Simulation summary

When an In atom (bonded to 5 O at 2.09 to 2.18 Å) in amorphous 5:1:6 indium-gallium-zinc oxide (defect-free quenched configuration #1) is calculated with LAK on r²SCAN geometries (remark: such values missed their lab check, which had only other elements; a learned potential made the glass), the indium-115 quadrupolar coupling C_Q is 118 MHz. We ran r²SCAN+rVV10 on partially F-substituted Si(100)-(2×1):Cl (one Cl per dimer atom, 5.1 Cl nm⁻² exchanged for F) (1.18 nm² surface cell) (remark: this method missed its lab check on level shifts) and found that its energy of the highest occupied electronic state in the slab's upper half, with the vacuum level at zero is -6.55 eV and its CBM of the slab's upper half vs. vacuum is -5.30 eV. When the gas-phase dissociative electron attachment e⁻ + TiCl2I → TiClI + Cl⁻ is calculated with ωB97M-V//ωB97X-D3(BJ) (remark: not checked against measurements), the thermochemical threshold E$_{th}$(0 K) is 0.71 eV. When the bond scission of adsorbed CH$_{3}$N that gives CH$_{2}$N* and H* on cobalt (0001) is calculated with rev-vdW-DF2 (remark: this method missed its lab check), the forward barrier E$_{a}$,fwd, referenced to the adsorbed reactant is 0.71 eV. When anatase TiO2 with 1 P for Ti and 1 N for O in 8 formula units (lowest arrangement found, stress-free, space group P1) is calculated with r²SCAN+rVV10 (remark: not checked against measurements), the shortest unit-cell edge is 3.698 Å, the median of the lattice constants a, b and c is 3.831 Å, the max(a, b, c) is 9.681 Å, the formula-unit volume is 34.29 Å3 and the largest deviation of an atom from its ideal position is 0.63 Å. We ran ωB97M-V//r²SCAN+rVV10 on Hf(NO3)4 adsorbed on β-Si$_{3}$N$_{4}$(0001) with surface group densities of 6.0 nm⁻² (OH) and 6.0 nm⁻² (NH) (1.50 nm² supercell) (remark: not checked against measurements; includes a surface proton's move; the slab has a lower form) and found that its molecular adsorption energy (negative if bound) is -1.96 eV. We ran r²SCAN+rVV10 on the reaction C3H8(g) → CH(CH3)2* + H* (dissociative adsorption; CH(CH3)2 goes to the Si atom and H to the C atom) at two bonded surface atoms (bare Si and bare C) on 4H-polytype SiC(11$\bar{2}$0) otherwise covered by H (1.07 nm² surface cell) (remark: not checked against measurements) and found that its reactant adsorption energy (negative if bound) is -0.42 eV and its reaction energy from separated reactants to product is -2.39 eV. When a supported Ni_4 cluster on bare AlN(10$\bar{1}$0) (lowest-lying isomer found, unreacted with the support) is calculated with r²SCAN+rVV10 (remark: this method missed its lab check; the flat form isn't level), the average adatom–adatom binding energy per atom of the cluster, isolated-adatom reference (positive = attractive) is 0.74 eV, the reaction energy for cluster(N) → cluster(N−1) + isolated adatom, all adsorbed is 0.85 eV, the E$_{f}$/atom, referenced to the bulk metal is 1.27 eV, the E$_{b}$ = (E$_{slab}$ + n E$_{atom}$ − E$_{cluster}$/slab)/n is 3.58 eV and the E$_{frag}$ (2 + 2 atoms, fragments adsorbed) is 0.52 eV. We ran HSE06 on r²SCAN geometries on an In atom (neighbours O at 2.14, 2.20, 2.23 and 2.39 Å; nearest metal Zn at 3.21 Å; 1.85 Å from the defect) with the most spin in its sphere at an O vacancy (charge +1; the missing O was bonded to 1 In, 1 Ga and 1 Zn; nearest metals In at 1.9 Å, Zn at 2.3 Å, Ga at 2.6 Å, In at 3.0 Å and In at 3.2 Å) in amorphous 2:3:1 indium-gallium-zinc oxide (remark: not checked against measurements; a learned potential made the glass; this method's Ga and In couplings were 30 to 70% too small in two measured radicals; the isotropic part lacks core polarization; this form is never the stable one in HSE06) and found that its isotropic hyperfine parameter a for In-115 is 7023 MHz, its smallest-magnitude principal value of the ¹¹⁵In hyperfine tensor is 6923 MHz, its ¹¹⁵In hyperfine interaction along the principal axis of second-strongest coupling is 6926 MHz and its principal ¹¹⁵In hyperfine coupling constant of greatest magnitude is 7220 MHz. We ran B2GP-PLYP-D3(BJ)//ωB97X-D3(BJ) on the dissociative attachment process e + ZrHCl → H + ZrCl⁻ in the gas phase (remark: not checked against measurements; spin-contaminated) and found that its thermochemical threshold E$_{th}$(0 K) is 2.00 eV. When rock salt GaN with Zn on 25% of the cation sites and Hf on 25% of the cation sites (stress-free, one quasi-random Ga24Zn12Hf12N48 cell) is calculated with PBEsol (remark: the same calculation in r2SCAN+rVV10 missed its lab check), the energy above the wurtzite phase is 343.0 meV per formula unit. When an isolated pair of neutral Si and Cr atoms (lowest electronic state found, relative to the separate atoms) is calculated with scalar-relativistic ωB97M-V (remark: not checked against measurements), the interatomic potential at 0.15 Å is 11461.1 eV, the interatomic potential at 0.2 Å is 6554.4 eV, the interatomic potential at 0.25 Å is 4173.2 eV, the interatomic potential at 0.3 Å is 2806.8 eV, the interatomic potential at 0.35 Å is 1901.1 eV and the interatomic potential at 0.4 Å is 1327.3 eV.